Calculated properties

compound; symmetry; theory; states at Fermi level with spin-orbit coupling [per eV per atom]
Ca2Al3Sn; R-3m; r2SCAN meta-GGA; 0.39